At the transition-state theory on rev-vdW-DF2//r2SCAN+rVV10 level, the reaction O-H* + Ru(EtCp)(dmpd) → O-Ru(EtCp)* + Hdmpd (Ru(EtCp)(dmpd) = (2,4-dimethylpentadienyl)(ethylcyclopentadienyl)ruthenium) at a full inhibitor layer of trimethoxy(propyl)silane (bound by Si(nPr)(OMe)3 + H* → SiC5H13O2* + CH4O; 2.8 per nm²), less one molecule per cell, on a-SiO2 with an OH site density of 4.1 sites/nm² (10 Pa gas pressure, 1.45 nm² cell) (remark: not checked against measurements; one patch of a glass that a learned potential made; the slab has a lower form; with estimated vibrations) shows an activation energy for reaction out of the adsorbed state from the Arrhenius equation at 250 °C of 1.03 eV, a decadic logarithm of the rate coefficient in s⁻¹ for reaction out of the adsorbed state at 250 °C of 2.7, a log10 of the back-reaction rate constant in s⁻¹ at 250 °C of 12.4, an activation energy from the local Arrhenius slope for gaseous product desorption at 250 °C of 1.27 eV, a common logarithm of k_des in s⁻¹ for the volatile product at 250 °C of 7.5 and a log10 of the reaction probability per impingement at T = 250 °C of -14.3.
At the r2SCAN with HSE06 band edges level, silver in an interstitial position in beta-silicon nitride (remark: a lower state may be missing; less sure for a partly filled d or f shell; a charge may not be stable; the host's gap may be too narrow) shows a (+1/0) charge transition level above the VBM of 4.46 eV, a (+1/0) charge transition level below the CBM of 1.30 eV, a (0/-1) charge transition level above the VBM of 4.66 eV and a (0/-1) charge transition level below the CBM of 1.11 eV.
According to a mean-field microkinetic model on r2SCAN+rVV10//rev-vdW-DF2 (worse than guessing on published processes), thermal ALD of iridium films on Ir(211) from IrF6, with SiH4 as the second reactant (doses: 10 Pa for 2 s then 100 Pa for 10 s, with 5 s purges) (remark: this model missed its lab check; every site acts as a step edge in the model; some by-products' volatility is assumed; etching; that may be false, as this functional puts deposition too far uphill) has a net GPC (Ir, 400 °C) of -36000 atoms/nm².
According to HSE06-D3(BJ) on r2SCAN+rVV10 geometries, 1L-HfS2 on polar 1L-Ga2S3 (α-In2Se3 type) (1x1 on 1x1, misfit strain in the polar layer, difference between its polarization states, P toward HfS2 minus P away) (remark: not checked against measurements) has an area-normalised change in total energy of 0.67 meV/Å² and an ESP step change (top-side vacuum minus bottom-side vacuum) of 3.238 V.
At the rev-vdW-DF2 level, the reaction CH3F* → CH3* + F* on N/Ti-terminated TiN(100) (remark: this method missed its lab check) shows a forward barrier Ea,fwd, referenced to the adsorbed reactant of 0.66 eV and a transition-state energy referenced to the vapor-phase reactant of 0.28 eV.
At the transition-state theory on rev-vdW-DF2//r2SCAN+rVV10 level, the reaction [CO2]H* + RuO4 → [CO2]ORuO2(OH)* at a full inhibitor layer of HCOOH (bound by HCOOH → CHO2* + ½ H2; 7.6 per nm²) on Ru (0001), bare (10 Pa gas pressure, 1.57 nm² cell) (remark: not checked against measurements; with estimated vibrations) shows an activation energy for reaction out of the adsorbed state from the Arrhenius equation at 250 °C of 1.06 eV, a decadic logarithm of the rate coefficient in s⁻¹ for reaction out of the adsorbed state at 250 °C of 3.0, a log10 of the back-reaction rate constant in s⁻¹ at 250 °C of -3.7 and a log10 of the reaction probability per impingement at T = 250 °C of -4.2.
According to RPBE//r2SCAN+rVV10, the reaction N(g) → N(surface) on N adsorbed on clean Ni(100), coverage 16.7 nm⁻² (surface area of 0.96 nm² per cell) (remark: r2SCAN+rVV10 missed its lab check; a rebuilt layer, which a real surface needn't reach; its electronic state is in doubt) has a ΔEr averaged over coverage from 0 to this value of -4.89 eV.
According to ωB97M-V/SMD//B3LYP-D4, the third transition state in the aqueous cleavage of the Si-O bond of Si(OH)2F-OSi(OH)3 (a cluster model of SiO2) by HF with HCl (3 further explicit waters, etchant at 1 mol/L, its parts already together, associative path; at this point: Si-O breaks) has a WBI of the Si–O bond to the leaving group of 0.26, an IAO charge on the central Si atom of 2.01 e and an intrinsic atomic orbital (IAO) charge of the departing oxygen of -0.87 e.